Calculations on a surface N atom (bonded to 2 Si, and to C of the adsorbate; 0.2 Å below the adsorbate-free surface's top heavy atom) beside reacted hexafluorobutadiene (split into C2F3 (on N and Si), C2F2 (on N and Si) and F (on Si)) on β-Si3N4 (0001) surface without adsorbates (adsorbate coverage of 0.67 per nm²) with r2SCAN ΔSCF on r2SCAN+rVV10 geometries (remark: its lab check passed, but had no case like this; the surface is metastable, as it has a lower form; other products may be lower) yield an initial-state part of the N 1s shift (relative to the substrate's own line) of 2.90 eV. With HSE06, we obtain for a defect pair of the F interstitial and Mg incorporated on the Si sublattice in α-quartz O2Si (P3_221) (global-minimum configuration found for each charge state) (remark: not checked against measurements) a relaxation volume (charge -2, Fermi level at the valence band top) of 23.1 Å³ and a relaxation volume (charge -2, Fermi level at the conduction band bottom) of -10.5 Å³. With HISS, we obtain for Hf_Al defect near the interface between amorphous HfO2 and the amorphous Al2O3 beneath it (layer: amorphous Al2O3, distance from interface 1: 2.1 Å, bonded atoms: 5 O) (remark: one site in one model; the glass itself may hold the carrier; the same calculation in HSE06 missed its lab check) a transition level above valence band of amorphous HfO2 (+1/0) of 6.06 eV. Calculations on solid Zr(C11H20N3)(iPr-guan)(NMe2)2 (C11H20N3 has SMILES CC(C)(C)n1ccn(C(C)(C)C)c1=[N-]) (molecular crystal, s.g. P212121, 4 f.u. per primitive cell, hypothetical, titanium-analogue packing) with r2SCAN-D4//rev-vdW-DF2 (remark: the same calculation in rev-vdW-DF2 missed its lab check on differences between like compounds) yield a static sublimation energy (no vibrations) of 128.7 kJ/mol, a sublimation enthalpy at 298 K (estimated as the static energy minus 2RT) of 123.7 kJ/mol and a D4 dispersion part of the static sublimation energy of 94.3 kJ/mol. With HSE06, we obtain for Li on Zr's site in ZrSiO4 (I41/amd) a distance from the Li atom to its nearest neighbour, O (charge +1) of 1.80 Å, a displacement of the Li atom from the lattice site (charge +1) of 0.79 Å, a distance from the Li atom to its nearest neighbour, O (charge -1) of 1.97 Å, a displacement of the Li atom from the lattice site (charge -1) of 0.40 Å, a distance from the Li atom to its nearest neighbour, O (charge -3) of 2.16 Å and a displacement of the Li atom from the lattice site (charge -3) of 0.03 Å. With PBEsol at r2SCAN's lattice, we obtain for a defect pair of an Y monovacancy and N incorporated on the O sublattice in C-type O3Y2 (charge +2, C1 symmetry, local vibrational mode: the 2nd highest of 3, an asymmetric O-N-O stretch) (remark: its lab check passed, but had no case like this) a harmonic wavenumber of 1225 cm-1. Calculations on a defect pair of an Al monovacancy and the O interstitial in Al3Pd2 (P-3m1) (Al vacancy on the 2d site) with RPBE (remark: not checked against measurements; a lower pair with a displaced host atom isn't counted; only metastable, as the same atoms are lower as a pair) yield a formation energy relative to that of O's most stable site (extreme Pd-rich limit, where a native defect costs no energy) of 1.81 eV, a formation energy relative to that of O's most stable site (extreme Al-rich limit, where a native defect costs no energy) of 2.88 eV and a formation energy relative to that of O's most stable site (chemical potentials midway between their two extremes) of 2.15 eV. With RPBE at r2SCAN's lattice, we obtain for a defect pair of Cl incorporated on the O sublattice and C incorporated on the Al sublattice in alpha-Al2O3 (R-3c) (charge state +1, C1 symmetry) a bond length C-O (the shortest at the defect) of 1.365 Å. With G0W0@ωB97X-D3(BJ)//ωB97X-D3(BJ), we obtain for gaseous Pt(CO)2(NCMe) (name: (acetonitrile)dicarbonylplatinum) (remark: not checked against measurements) a binding energy of occupied level 13 (counted from the highest, with levels of like energy grouped) of 19.3 eV, a binding energy of occupied level 14 (counted from the highest, with levels of like energy grouped) of 19.5 eV, a binding energy of occupied level 15 (counted from the highest, with levels of like energy grouped) of 24.4 eV, a binding energy of occupied level 16 (counted from the highest, with levels of like energy grouped) of 28.3 eV and a binding energy of occupied level 17 (counted from the highest, with levels of like energy grouped) of 35.2 eV. Calculations on the aqueous cleavage of the Si-O bond of Si(OH)F2-OH by HF with HCl (3 further explicit waters, etchant at 1 mol/L, its parts already together, associative path) with DLPNO-CCSD(T)/CBS//B3LYP-D4 plus ωB97M-V/SMD solvation (remark: this method missed its lab check) yield a Gibbs energy barrier at 25 °C (largest rise from the reactants or any minimum reached first) of 43.6 kJ/mol and a log10 of the Eyring rate per bond in s⁻¹ (25 °C, 1 mol/L of preassociated etchant) of 5.2. With RPBE on r2SCAN+rVV10 geometries, we obtain for the MoN(0001)/w-Zn0.67Mg0.33O(0001)/MoN(0001) junction in short circuit with Mo termination of both electrodes (8 cation planes thick, ordered alloy with zigzag chains of the rarer cation, NiAs-type MoN strained to fit the film, single domain) (remark: the same calculation in r2SCAN+rVV10 missed its lab check; an interface reacted; carriers spilled into the film in r2SCAN+rVV10, so barriers and fields reflect a pinned band edge, not the interface; includes any change in the interface's bonding) a change in the electron barrier on polarization switching (pointing away from the electrode minus toward it) of 0.41 eV. With r2SCAN with a full core hole, we obtain for an O atom (neighbours In at 2.04 Å (which has 5 O), In at 2.12 Å (5 O), In at 2.27 Å (6 O); 3.03 Å from the defect) at an O vacancy (charge +2; the missing O was bonded to 4 In; nearest metals In at 2.6 Å, In at 2.7 Å, In at 2.7 Å, In at 2.8 Å and Zn at 3.4 Å) in amorphous indium zinc oxide with an atomic In:Zn ratio of 1:1 (broadened by 1 eV, energy scale aligned to the experimental peak of ZnO) (remark: such values missed their lab check; a learned potential made the glass; includes a lasting rearrangement of the glass) an onset of the O K-edge absorption (where the cross-section reaches 0.25 Mb) of 531.06 eV, a centroid of the O K-edge absorption (over 528 to 548 eV) of 538.20 eV, a peak energy of the O K-edge absorption (1st of 3 peaks) of 532.5 eV, a peak energy of the O K-edge absorption (2nd of 3 peaks) of 535.5 eV and a peak energy of the O K-edge absorption (3rd of 3 peaks) of 537.7 eV.